Crystal	Space group	System	Functional	Remark	Result
silicon (space group Fd-3m) substitutionally doped with sulfur to 7.7×10²⁰ atoms/cm³ (1.56 atomic percent)	-	neutral dopants on a regular lattice, r2SCAN cell of the dopant-free crystal	r2SCAN	not checked against measurements	calculated lattice-strain contribution to the doping-induced band gap change -0.002 eV
otherwise clean Ge(001)-2×1	-	reaction NH2* → NH* + H* (decomposition of an adsorbed fragment; the group's H moves to a surface Ge atom that is two bonds from its site, and its N atom bonds to a surface Ge atom that is bonded to its site) at neighbouring atoms of two dimers in one row (Ge-NH2 and Ge-H), 2.56 nm² cell	transition-state theory on RPBE//r2SCAN+rVV10	r2SCAN+rVV10 missed its lab check on barriers; a spin crossing wasn't calculated; a state with two lone dangling bonds may have a lower, spin-polarized form; may be too high, as neighbouring dimers tilt alike at a saddle	log₁₀ of the first-order rate constant for barrier crossing at 300 °C, in s⁻¹ -4.6; log₁₀ of the first-order rate constant for barrier crossing at 400 °C, in s⁻¹ -2.1; log₁₀ of the first-order rate constant for barrier crossing at 500 °C, in s⁻¹ -0.2
the intermediate in the aqueous cleavage of the Sc-N bond of ScCl2(H2O)-NHSc(OH)2(H2O) (a cluster model of ScN) by HF with H3O⁺	-	3 further explicit waters, etchant at 1 mol/L, its parts already together, a path on which the metal first binds the new group; at this point: with the bond whole and a new group other than water on the metal	B3LYP-D4/C-PCM	-	interatomic distance r(Sc-N) for the bond to the departing group 2.194 Å; d(Sc–F) of the new bond 1.977 Å; angle between the newly formed bond and the leaving-group bond 102 °
Si2CN4	Aea2	interstitial Ta	HSE06	a lower state may be missing; spin-orbit coupling matters here, and is left out; less sure for a partly filled d or f shell; the carriers may be the host's own; a charge may not be stable; the host's gap may be too narrow; this method missed its lab check	(−/3−) defect level above the top of the valence band 5.30 eV; (−/3−) defect level below the bottom of the conduction band 0.49 eV
amorphous In-Ga-Zn oxide (In:Ga:Zn = 10:1:1)	-	O atom (bonded to 3 In; to 3 In and 1 Ga without the defect; 2.04 Å from the defect) at an O vacancy (charge +2; the missing O was bonded to 2 In and 2 Zn; nearest metals Zn at 2.2 Å, In at 2.3 Å, In at 2.5 Å, Zn at 2.5 Å and In at 3.4 Å)	LAK on r2SCAN geometries	such values missed their lab check; a learned potential made the glass	¹⁷O quadrupole coupling C_Q (eQV_zz/h) 5.18 MHz
ReOF₃⁺ formation from gas-phase ReOF₄ (e⁻ + ReOF₄ → ReOF₃⁺ + F + 2e⁻)	-	-	CCSD(T)//ωB97X-D3(BJ)	not checked against measurements; some of this molecule's thresholds have a large triples correction	Eth (thermochemical, 0 K) 14.36 eV
the aqueous cleavage of the Si-O bond of SiF-O at a corner of the prism Si6O9, on the edge between its two triangles, whose other corners bear H (a cluster model of SiO2) by F⁻	-	3 further explicit waters, etchant at 1 mol/L, associative path	ωB97M-V/C-PCM//B3LYP-D4	this method missed its lab check; the change with temperature is unreliable	log10 of the per-bond transition state theory rate in s⁻¹ at 80 °C in 1 M etchant 3.5
N migration along the Σ5 (210)[001] symmetric tilt grain boundary in fcc Cu	-	-	r2SCAN	this method missed its lab check	activation energy for diffusion along [001] (including any defect formation energy) 0.46 eV; activation energy for diffusion along [12̄0] (including any defect formation energy) 0.70 eV; activation energy difference relative to bulk diffusion, along the easiest direction -0.62 eV; activation enthalpy of s·δ·Dgb relative to volume diffusion, lowest-energy direction -1.39 eV
orthorhombic disilicon dinitride oxide	Cmc2₁, no. 36	P–P defect pair (PSi–PSi), charge 0, atom: N with 1 P at 1.53 Å and 1 Si at 1.66 Å, 1.5 Å from the defect	HSE06 ΔSCF on r2SCAN geometries	such values missed their lab check	EB(N 1s) − EB(N 1s, perfect crystal) -1.37 eV
the reaction N2H4* → 2 NH2* on Rh(211) precovered with 1.7 hfac per nm²	-	1.78 nm² cell, hfac: hexafluoroacetylacetonate	harmonic transition-state theory on optB88-vdW//rev-vdW-DF2	the same calculation in rev-vdW-DF2 missed its lab check on clean surfaces' barriers; the layer has a lower arrangement that the search missed; the search may have missed a lower arrangement of the layer	log₁₀(k_−1/s⁻¹), reverse step, per site with θ = 1 for each reacting adsorbate, T = 300 °C -5.7
polar orthorhombic (Pca21) ZrO2 with N on 3.12% of the anion sites and F on 3.12% of the anion sites	-	stress-free, Zr32O60N2F2 cell, uniform polarization reversal through the tetragonal structure	r2SCAN+rVV10	-	mean anion–cation relative displacement 0.563 Å; effective anion charge averaged over the switching path -1.90 e
InGaZnO4	P2/m	Li on Zn's site next to N on O's site, with its cations ordered, on the O site with 2 Ga + 2 Zn neighbours at a mean 2.03 Å, net spin 2 μB at charge +2 and 1 μB at charge +1, in a metastable form at charge +2	HISS	one charge is never the lowest (negative U)	mass-weighted atomic displacement between the relaxed +2 and +1 charge states 4.67 amu^½ Å; maximum displacement of any atom between the q = +2 and q = +1 geometries 0.41 Å